With r²SCAN-D4//ωB97X-D3(BJ), we obtain for the gas-phase ligand exchange Ti(N(CH3)2)4 + BCl3 → Ti(N(CH3)2)3Cl + BCl2N(CH3)2 (remark: not checked against measurements) a reaction enthalpy at 298 K of -174.5 kJ/mol.